DFT results

- 4H-SiC (space group P63mc), B on C's site next to Cl on C's site, 4H polytype, charge +2, on the C site with 4 Si at 1.88 to 1.90 Å and the C site with 4 Si at 1.89 Å, atom: Si with 2 C at 1.83 Å, 1 B at 1.85 Å and 1 Cl at 2.33 Å, 1.8 Å from the defect: r²SCAN Bader charge of Si (ground state) 2.47 e, change in the Bader charge of Si (from the perfect crystal) -0.27 e
- unpassivated Si(111) surface in the 2×2 adatom–rest-atom structure, surface Si atom (bonded to 4 Si, and to S of the adsorbate; level with the adsorbate-free surface's top heavy atom) beside intact adsorbed EtSH, adsorption density 0.65 nm⁻²: r2SCAN on r2SCAN+rVV10 geometries (remark: the real surface's full reconstruction is left out; at best metastable, as a reacted form is lower) Bader charge of Si (ground state) 0.14 e, Bader charge of Si (with the core hole, counting its charge) -0.64 e